Simulation summary

Within DFT (PBEsol), an individual silver atom adsorbed on the (0001) surface of titanium under an equibiaxial compressive strain of 1.5% (remark: the program warned about an electronic state) is found to have a shortest distance to an Ti atom at the most stable adsorption site of 2.67 angstrom, a height h at the preferred adsorption site, above the top atom of the clean surface of 2.02 angstrom and an abs(ms) of the adatom from Hirshfeld partitioning, lowest-energy adsorption site of 0.02 Bohr magnetons.